As in Si(001) (strain +4%, Δμ_I = −0.46 eV) was studied in LDA, where its surface energy equals 0.598 J/m², its clearing potential equals -1.23 eV, its mean surface stress equals -0.0461 N/m and its distance to a phase boundary equals 0.72 eV.

Within r2SCAN, Ge in Si(001) (strain +3%, Δμ_Bi = −0.3 eV) is found to have a surface energy of 0.724 J/m², a distance to a phase boundary of 0.58 eV and a segregation energy of -0.0976 eV.